{"formula": "short-circuited TiN(111)/Al0.67Sc0.33N(0001)/TiN(111) capacitor with a wurtzite film and Ti-terminated electrodes", "case": "8 cation planes thick, ordered alloy with zigzag chains of the rarer cation, rock-salt TiN strained to fit the film, abrupt single-domain model, with 1/3 N removed and 1/3 O added for each outermost cation at its top interface, polarized away from the top interface", "xc": "TASK on r2SCAN+rVV10 geometries", "remark": "the same calculation in HSE06 missed its lab check; the electrode is strained by up to 5.6%", "electron barrier (interface that the polarization points away from) [eV]": 0.65, "electron barrier (interface that the polarization points toward) [eV]": 2.14, "hole barrier (interface that the polarization points away from) [eV]": 3.43, "hole barrier (interface that the polarization points toward) [eV]": 1.93}
{"formula": "short-circuited RuAl/PbTiO3/RuAl (001) heterostructure with Ru-terminated RuAl and with PbTiO3 in the tetragonal P4mm phase", "case": "TiO2-terminated bottom, PbO-terminated top, 16 cation monolayers, CsCl-prototype RuAl electrodes strained to match the film, abrupt single-domain supercell, polarization pointing toward the top electrode", "xc": "PBEsol with a finer k-mesh on r2SCAN+rVV10 geometries", "remark": "the same calculation in HSE06 missed its lab check; the electrode is strained by up to 8.0%", "electron barrier (interface that the polarization points away from) [eV]": 0.59, "electron barrier (interface that the polarization points toward) [eV]": 0.40, "hole barrier (interface that the polarization points away from) [eV]": 1.10, "hole barrier (interface that the polarization points toward) [eV]": 1.29}
{"formula": "a shorted capacitor of polar (Pca21) Hf0.5Zr0.5O2 (001) between ZrN(001) electrodes", "case": "8 cation planes thick, ordered alloy, rock-salt ZrN strained to fit the film, abrupt single-domain model, polarization counted from cubic fluorite", "xc": "HSE06 band edges on the r2SCAN+rVV10 line-up", "remark": "this method missed its lab check", "electron barrier (interface that the polarization points away from) [eV]": 1.56, "electron barrier (interface that the polarization points toward) [eV]": 1.56, "hole barrier (interface that the polarization points away from) [eV]": 4.21, "hole barrier (interface that the polarization points toward) [eV]": 4.21}
{"formula": "a shorted capacitor of polar (Pca21) Hf0.5Zr0.5O2 (001) between Ti-ended TiN(111) electrodes", "case": "8 cation planes thick, ordered alloy, rock-salt TiN strained to fit the film, abrupt single-domain model, polarization counted from cubic fluorite, with Ru in place of the metal of the electrode's first plane at its top interface, polarized toward the top interface", "xc": "PBEsol with a finer k-mesh on r2SCAN+rVV10 geometries", "remark": "the same calculation in HSE06 missed its lab check", "electron barrier (interface that the polarization points away from) [eV]": 0.94, "electron barrier (interface that the polarization points toward) [eV]": 2.39, "hole barrier (interface that the polarization points away from) [eV]": 3.16, "hole barrier (interface that the polarization points toward) [eV]": 1.71}
{"formula": "tetragonal (P4mm) PbZr0.5Ti0.5O3(001) sandwiched between short-circuited Pd(001) electrodes", "case": "16 cation planes thick, ending in (Zr,Ti)O2 below and PbO above, ordered alloy, fcc Pd strained to fit the film, single domain, polarized toward the top interface", "xc": "PBEsol with a finer k-mesh on r2SCAN+rVV10 geometries", "remark": "the same calculation in HSE06 missed its lab check; sensitive to the k-mesh; sensitive to spin", "electron barrier (interface that the polarization points away from) [eV]": 1.55, "electron barrier (interface that the polarization points toward) [eV]": 1.73, "hole barrier (interface that the polarization points away from) [eV]": 0.84, "hole barrier (interface that the polarization points toward) [eV]": 0.66}
{"formula": "a shorted capacitor of polar (Pca21) HfO2 (001) between Ti-ended TiN(111) electrodes", "case": "8 cation planes thick, rock-salt TiN strained to fit the film, abrupt single-domain model, polarization counted from cubic fluorite, with 1/2 F added for each outermost cation at its top interface, polarized away from the top interface", "xc": "LDA on r2SCAN+rVV10 geometries", "remark": "the same calculation in HSE06 missed its lab check", "electron barrier (interface that the polarization points away from) [eV]": 1.08, "electron barrier (interface that the polarization points toward) [eV]": 1.04, "hole barrier (interface that the polarization points away from) [eV]": 3.22, "hole barrier (interface that the polarization points toward) [eV]": 3.26}
{"formula": "short-circuited RuO2(100)/Hf0.5Zr0.5O2(001)/RuO2(100) capacitor with O-terminated electrodes and monoclinic P21/c Hf0.5Zr0.5O2", "case": "8 cation planes thick, ordered alloy, clamped to the polar phase's lattice, twofold axis a along the polar phase's long axis, rutile RuO2 strained to fit the film, abrupt single-domain model", "xc": "PBEsol on r2SCAN+rVV10 geometries", "remark": "the same calculation in HSE06 missed its lab check", "electron barrier (mean of both interfaces) [eV]": 2.35, "hole barrier (mean of both interfaces) [eV]": 1.44}
{"formula": "a shorted capacitor of wurtzite Ga0.67Sc0.33N (0001) between N-ended ZrN(111) electrodes", "case": "8 cation planes thick, ordered alloy with zigzag chains of the rarer cation, rock-salt ZrN strained to fit the film, abrupt single-domain model", "xc": "PBEsol with a finer k-mesh on r2SCAN+rVV10 geometries", "remark": "the same calculation in HSE06 missed its lab check; an electrode reconstructed", "electron barrier (interface that the polarization points away from) [eV]": 2.64, "electron barrier (interface that the polarization points toward) [eV]": 1.23, "hole barrier (interface that the polarization points away from) [eV]": 0.33, "hole barrier (interface that the polarization points toward) [eV]": 1.74}
{"formula": "tetragonal (P4mm) PbZr0.5Ti0.5O3(001) sandwiched between short-circuited Au(001) electrodes", "case": "film thickness 17 cation planes ending in (Zr,Ti)O2, alloy treated as ordered, fcc Au matched to the film, single-domain model with abrupt interfaces", "xc": "PBEsol on r2SCAN+rVV10 geometries", "remark": "the same calculation in HSE06 missed its lab check; sensitive to the k-mesh", "electron barrier (interface that the polarization points away from) [eV]": 1.75, "electron barrier (interface that the polarization points toward) [eV]": 0.62, "hole barrier (interface that the polarization points away from) [eV]": 0.66, "hole barrier (interface that the polarization points toward) [eV]": 1.79}
{"formula": "short-circuited RhAl(001)/Zn0.67Mg0.33O(0001)/RhAl(001) capacitor with a wurtzite film and Al-terminated electrodes", "case": "8 cation planes, zigzag-chain ordered alloy of the minority cation, CsCl-type RhAl clamped to the film's in-plane lattice parameter, single-domain film", "xc": "LDA on r2SCAN+rVV10 geometries", "remark": "the same calculation in HSE06 missed its lab check; the electrode is strained by up to 5.8%; an interface reacted; a band edge is near the Fermi level in r2SCAN+rVV10, so carriers may spill into the film", "electron barrier (interface that the polarization points away from) [eV]": -0.90, "electron barrier (interface that the polarization points toward) [eV]": -0.38, "hole barrier (interface that the polarization points away from) [eV]": 2.55, "hole barrier (interface that the polarization points toward) [eV]": 2.03}
{"formula": "a shorted capacitor of tetragonal (P4mm) PbZr0.5Ti0.5O3 (001) between O-ended IrO2(101) electrodes", "case": "11 cation planes thick, ending in (Zr,Ti)O2, ordered alloy, rutile IrO2 strained to fit the film, abrupt single-domain model", "xc": "r2SCAN+rVV10", "remark": "the same calculation in HSE06 missed its lab check; the electrode is strained by up to 5.9%; an electrode reconstructed", "electron barrier (interface that the polarization points away from) [eV]": 2.01, "electron barrier (interface that the polarization points toward) [eV]": 0.86, "hole barrier (interface that the polarization points away from) [eV]": 0.80, "hole barrier (interface that the polarization points toward) [eV]": 1.94}
{"formula": "shorted capacitor of monoclinic (P21/c) Hf0.5Zr0.5O2 (001) between Ni(001) electrodes", "case": "8 cation planes thick, ordered alloy, clamped to the polar phase's lattice, twofold axis a along the polar phase's long axis, fcc Ni strained to fit the film, abrupt single-domain model", "xc": "LDA on r2SCAN+rVV10 geometries", "remark": "the same calculation in HSE06 missed its lab check", "electron barrier (mean of both interfaces) [eV]": 1.02, "hole barrier (mean of both interfaces) [eV]": 2.72}
{"formula": "a shorted capacitor of tetragonal (P4mm) PbZr0.5Ti0.5O3 (001) between Al(001) electrodes", "case": "16 cation planes thick, ending in (Zr,Ti)O2 below and PbO above, ordered alloy, fcc Al strained to fit the film, abrupt single-domain model, polarized away from the top interface", "xc": "PBEsol with a finer k-mesh on r2SCAN+rVV10 geometries", "remark": "the same calculation in HSE06 missed its lab check", "electron barrier (interface that the polarization points away from) [eV]": 0.99, "electron barrier (interface that the polarization points toward) [eV]": 0.41, "hole barrier (interface that the polarization points away from) [eV]": 1.41, "hole barrier (interface that the polarization points toward) [eV]": 1.99}
{"formula": "shorted FeCAP made of (001)-oriented Pca21 ZrO2 and (111)-oriented, titanium-terminated TiN electrodes", "case": "10-cation-layer film, NaCl-type TiN coherently strained to it, single domain, atomically abrupt interfaces, cubic fluorite as the polarization reference", "xc": "r2SCAN+rVV10", "remark": "the same calculation in HSE06 missed its lab check; a band edge is near the Fermi level in r2SCAN+rVV10, so carriers may spill into the film; electrons in the film probably pin an interface's barrier", "electron barrier (interface that the polarization points away from) [eV]": 0.90, "electron barrier (interface that the polarization points toward) [eV]": 0.21, "hole barrier (interface that the polarization points away from) [eV]": 3.53, "hole barrier (interface that the polarization points toward) [eV]": 4.22}
{"formula": "a shorted capacitor of wurtzite Al0.67Sc0.33N (0001) between Mo(110) electrodes", "case": "8 cation planes thick, ordered alloy with zigzag chains of the rarer cation, bcc Mo strained to fit the film, single domain, with In in place of all the outermost cations at its top interface, polarized toward the top interface", "xc": "r2SCAN+rVV10", "remark": "the same calculation in HSE06 missed its lab check; an interface reacted", "electron barrier (interface that the polarization points away from) [eV]": 0.88, "electron barrier (interface that the polarization points toward) [eV]": 1.11, "hole barrier (interface that the polarization points away from) [eV]": 2.36, "hole barrier (interface that the polarization points toward) [eV]": 2.14}
{"formula": "shorted MIM capacitor with a wurtzite Ga0.67Sc0.33N(0001) dielectric and W(110) electrodes", "case": "thickness 8 cation planes, ordered alloy, minority cation in zigzag chains, electrode bcc W strained to match the film, single polar domain", "xc": "RPBE on r2SCAN+rVV10 geometries", "remark": "the same calculation in HSE06 missed its lab check; an interface reacted", "electron barrier (interface that the polarization points away from) [eV]": 0.99, "electron barrier (interface that the polarization points toward) [eV]": 1.63, "hole barrier (interface that the polarization points away from) [eV]": 2.18, "hole barrier (interface that the polarization points toward) [eV]": 1.54}
{"formula": "a shorted capacitor of polar (Pca21) Hf0.5Zr0.5O2 (111) between Pt(111) electrodes", "case": "6 cation planes thick, ordered alloy, fcc Pt strained to fit the film, abrupt single-domain model, polarization counted from cubic fluorite, with 1/2 O added for each outermost cation at its top interface, polarized away from the top interface", "xc": "HSE06 band edges on the r2SCAN+rVV10 line-up", "remark": "this method missed its lab check; an electrode reconstructed", "electron barrier (interface that the polarization points away from) [eV]": 3.62, "electron barrier (interface that the polarization points toward) [eV]": 2.84, "hole barrier (interface that the polarization points away from) [eV]": 2.11, "hole barrier (interface that the polarization points toward) [eV]": 2.88}
{"formula": "short-circuited Ru(0001)/Hf0.5Zr0.5O2(111)/Ru(0001) capacitor with a polar Pca2_1 film", "case": "6 cation planes thick, ordered alloy, hcp Ru strained to fit the film, abrupt single-domain model, polarization counted from cubic fluorite, with Ge in place of all the outermost cations at its top interface, polarized toward the top interface", "xc": "RPBE on r2SCAN+rVV10 geometries", "remark": "the same calculation in HSE06 missed its lab check; the film became distorted at an interface", "electron barrier (interface that the polarization points away from) [eV]": 1.63, "electron barrier (interface that the polarization points toward) [eV]": 2.07, "hole barrier (interface that the polarization points away from) [eV]": 2.49, "hole barrier (interface that the polarization points toward) [eV]": 2.05}
{"formula": "short-circuited Ti(0001)/wurtzite Al0.86Sc0.14N(0001)/Ti(0001) capacitor", "case": "hcp titanium contacts strained to fit a film 8 cation layers thick, ordered alloy with the less common cation in zigzag chains, single polarization domain", "xc": "spin-polarized r2SCAN+rVV10 on geometries relaxed without spin", "remark": "the same calculation in HSE06 missed its lab check; an interface reacted", "electron barrier (interface that the polarization points away from) [eV]": 0.80, "electron barrier (interface that the polarization points toward) [eV]": 1.92, "hole barrier (interface that the polarization points away from) [eV]": 3.11, "hole barrier (interface that the polarization points toward) [eV]": 1.99}
{"formula": "a shorted capacitor of wurtzite Al0.86B0.14N (0001) between V-ended VN(111) electrodes", "case": "8 cation planes thick, ordered alloy with zigzag chains of the rarer cation, rock-salt VN strained to fit the film, single domain", "xc": "RPBE on r2SCAN+rVV10 geometries", "remark": "the same calculation in HSE06 missed its lab check; an interface reacted; sensitive to spin", "electron barrier (interface that the polarization points away from) [eV]": 1.88, "electron barrier (interface that the polarization points toward) [eV]": 2.11, "hole barrier (interface that the polarization points away from) [eV]": 2.66, "hole barrier (interface that the polarization points toward) [eV]": 2.42}
{"formula": "a shorted capacitor of tetragonal (P4mm) BaTiO3 (001) between Pt(001) electrodes", "case": "17 cation planes thick, ending in BaO, fcc Pt strained to fit the film, abrupt single-domain model, with La in place of all the outermost cations at its top interface, polarized away from the top interface", "xc": "HSE06 band edges on the r2SCAN+rVV10 line-up", "remark": "this method missed its lab check", "electron barrier (interface that the polarization points away from) [eV]": 1.41, "electron barrier (interface that the polarization points toward) [eV]": 1.62, "hole barrier (interface that the polarization points away from) [eV]": 1.93, "hole barrier (interface that the polarization points toward) [eV]": 1.72}
{"formula": "short-circuited Mo(110)/HfO2(001)/Mo(110) capacitor with a polar Pca2_1 film", "case": "8 cation planes thick, bcc Mo strained to fit the film, abrupt single-domain model, polarization counted from cubic fluorite, with 1 O added for each outermost cation at its top interface, polarized toward the top interface", "xc": "HSE06 band edges on the r2SCAN+rVV10 line-up", "remark": "this method missed its lab check", "electron barrier (interface that the polarization points away from) [eV]": 2.29, "electron barrier (interface that the polarization points toward) [eV]": 2.33, "hole barrier (interface that the polarization points away from) [eV]": 3.83, "hole barrier (interface that the polarization points toward) [eV]": 3.79}
{"formula": "short-circuited W(110)/ZrO2(001)/W(110) capacitor with a polar Pca2_1 film", "case": "8 cation planes thick, bcc W strained to fit the film, abrupt single-domain model, polarization counted from cubic fluorite, with 1/2 O added for each outermost cation at its top interface, polarized toward the top interface", "xc": "LDA on r2SCAN+rVV10 geometries", "remark": "the same calculation in HSE06 missed its lab check", "electron barrier (interface that the polarization points away from) [eV]": 1.24, "electron barrier (interface that the polarization points toward) [eV]": 1.00, "hole barrier (interface that the polarization points away from) [eV]": 2.58, "hole barrier (interface that the polarization points toward) [eV]": 2.82}
{"formula": "a shorted capacitor of tetragonal (P4mm) KNbO3 (001) between NbO2-ended SrNbO3(001) electrodes", "case": "17 cation planes thick, ending in KO, cubic perovskite SrNbO3 strained to fit the film, started as one domain, polarity named as it started", "xc": "PBEsol with a finer k-mesh on r2SCAN+rVV10 geometries", "remark": "the same calculation in HSE06 missed its lab check; the film split into two opposed domains, so its polarization and field are only means; sensitive to the k-mesh; carriers spilled into the film in r2SCAN+rVV10, so barriers and fields reflect a pinned band edge, not the interface; rough, as the potential in the film isn't linear", "electron barrier (interface that the polarization points away from) [eV]": -0.40, "electron barrier (interface that the polarization points toward) [eV]": -0.44, "hole barrier (interface that the polarization points away from) [eV]": 1.91, "hole barrier (interface that the polarization points toward) [eV]": 1.96}
{"formula": "short-circuited Mo(110)/ZrO2(001)/Mo(110) capacitor with a polar Pca2_1 film", "case": "8 cation planes thick, bcc Mo strained to fit the film, abrupt single-domain model, polarization counted from cubic fluorite, with 1/2 F added for each outermost cation at its top interface, polarized toward the top interface", "xc": "TASK on r2SCAN+rVV10 geometries", "remark": "the same calculation in HSE06 missed its lab check", "electron barrier (interface that the polarization points away from) [eV]": 1.70, "electron barrier (interface that the polarization points toward) [eV]": 1.82, "hole barrier (interface that the polarization points away from) [eV]": 3.41, "hole barrier (interface that the polarization points toward) [eV]": 3.29}
{"formula": "a shorted capacitor of tetragonal (P4mm) BaTiO3 (001) between V(001) electrodes", "case": "17 cation planes thick, ending in BaO, bcc V strained to fit the film, started as one domain, polarity named as it started", "xc": "HSE06 band edges on the r2SCAN+rVV10 line-up", "remark": "this method missed its lab check; the electrode is strained by up to 5.9%; the film split into two opposed domains, so its polarization and field are only means; carriers spilled into the film in r2SCAN+rVV10, so barriers and fields reflect a pinned band edge, not the interface; rough, as the potential in the film isn't linear", "electron barrier (interface that the polarization points away from) [eV]": -0.04, "electron barrier (interface that the polarization points toward) [eV]": -0.06, "hole barrier (interface that the polarization points away from) [eV]": 3.30, "hole barrier (interface that the polarization points toward) [eV]": 3.32}
{"formula": "shorted capacitor of (0001)-oriented wurtzite-type GaN with (001)-oriented, NiO2-terminated LaNiO3 electrodes", "case": "film of 8 cation planes, electrodes of cubic perovskite LaNiO3 strained to match it, single polarization domain", "xc": "PBEsol on r2SCAN+rVV10 geometries", "remark": "the same calculation in HSE06 missed its lab check; an electrode reconstructed; an interface reacted; sensitive to spin; in GaN, electron barriers came out too high and hole barriers too low", "electron barrier (interface that the polarization points away from) [eV]": 0.92, "electron barrier (interface that the polarization points toward) [eV]": 0.87, "hole barrier (interface that the polarization points away from) [eV]": 1.00, "hole barrier (interface that the polarization points toward) [eV]": 1.05}
{"formula": "a shorted capacitor of wurtzite Ga0.67Sc0.33N (0001) between Al-ended RhAl(001) electrodes", "case": "8 cation planes thick, ordered alloy with zigzag chains of the rarer cation, CsCl-type RhAl strained to fit the film, abrupt single-domain model", "xc": "r2SCAN+rVV10", "remark": "the same calculation in HSE06 missed its lab check", "electron barrier (interface that the polarization points away from) [eV]": 0.64, "electron barrier (interface that the polarization points toward) [eV]": 1.91, "hole barrier (interface that the polarization points away from) [eV]": 2.85, "hole barrier (interface that the polarization points toward) [eV]": 1.58}
{"formula": "polar Pca2_1 Hf0.5Zr0.5O2(001) slab between two RuAl(110) electrodes held at the same potential", "case": "8 cation planes thick, ordered alloy, CsCl-type RuAl strained to fit the film, abrupt single-domain model, polarization counted from cubic fluorite, with 1 O removed for each outermost cation at its top interface, polarized away from the top interface", "xc": "r2SCAN+rVV10", "remark": "the same calculation in HSE06 missed its lab check", "electron barrier (interface that the polarization points away from) [eV]": 1.50, "electron barrier (interface that the polarization points toward) [eV]": 1.77, "hole barrier (interface that the polarization points away from) [eV]": 3.13, "hole barrier (interface that the polarization points toward) [eV]": 2.87}
{"formula": "tetragonal (P4mm) KNbO3(001) sandwiched between short-circuited Fe(001) electrodes", "case": "monodomain ferroelectric of 17 cation planes with NbO2 terminations, bcc iron epitaxially strained to it, atomically sharp interfaces", "xc": "r2SCAN+rVV10", "remark": "the same calculation in HSE06 missed its lab check; sensitive to the k-mesh; carriers spilled into the film in r2SCAN+rVV10, so barriers and fields reflect a pinned band edge, not the interface", "electron barrier (interface that the polarization points away from) [eV]": 0.41, "electron barrier (interface that the polarization points toward) [eV]": -0.45, "hole barrier (interface that the polarization points away from) [eV]": 1.56, "hole barrier (interface that the polarization points toward) [eV]": 2.43}
{"formula": "a shorted capacitor of tetragonal (P4mm) PbZr0.5Ti0.5O3 (001) between Co-ended CoAl(001) electrodes", "case": "16 cation planes thick, ending in (Zr,Ti)O2 below and PbO above, ordered alloy, CsCl-type CoAl strained to fit the film, abrupt single-domain model, polarized toward the top interface", "xc": "r2SCAN+rVV10", "remark": "the same calculation in HSE06 missed its lab check; sensitive to spin", "electron barrier (interface that the polarization points away from) [eV]": 1.42, "electron barrier (interface that the polarization points toward) [eV]": 0.40, "hole barrier (interface that the polarization points away from) [eV]": 1.39, "hole barrier (interface that the polarization points toward) [eV]": 2.42}
{"formula": "short-circuited Ti(0001)/wurtzite Al0.86B0.14N(0001)/Ti(0001) capacitor", "case": "hcp titanium contacts strained to fit a film 8 cation layers thick, ordered alloy with the less common cation in zigzag chains, single polarization domain", "xc": "PBEsol with a finer k-mesh on r2SCAN+rVV10 geometries", "remark": "the same calculation in HSE06 missed its lab check; an electrode reconstructed; an interface reacted", "electron barrier (interface that the polarization points away from) [eV]": 1.27, "electron barrier (interface that the polarization points toward) [eV]": 1.29, "hole barrier (interface that the polarization points away from) [eV]": 2.78, "hole barrier (interface that the polarization points toward) [eV]": 2.76}